## rutile titanium dioxide, interstitial hydrogen atom (H_{i}), charge 0, spin 1/2, about C1 symmetry, nucleus: O with 3 Ti at 1.88 to 2.02 Å, 2.02 Å from the atom with the most spin
HSE06 results
isotropic ¹⁷O hyperfine constant A_iso: 7.31 MHz
¹⁷O axial hyperfine parameter b with A∥ = a + 2b: -3.40 MHz
Voronoi spin population of the atom: 0.015 electrons
s-orbital spin population in the atom's PAW sphere: -0.001 electrons
integrated p spin density inside the atomic PAW sphere: -0.011 electrons